Computed values

| formula | symmetry | case | method | calculated largest Eg near the Fermi energy [eV] | calculated highest occupied to lowest unoccupied eigenvalue gap [eV] |
|---|---|---|---|---|---|
| Ag1 Cl6 In1 Li2 | No. 146 | neutral In self-interstitial, calculated in a cell of 30 atoms | HSE06 | 1.127 | 0.000 |
| Hg1 Se6 Zn5 | No. 146 | - | PBEsol | 0.775 | 0.775 |